Simulation summary

Ta-W compound Ta3W (Pm-3n) by BLYP -> DOS within ~0.2 eV of EF 1.221 states/eV per atom
C54 NbSi2 by HISS -> calculated bandgap 0.0 eV; vs experiment: NbSi2 (phase not stated): band gap 0 eV (metallic, no gap)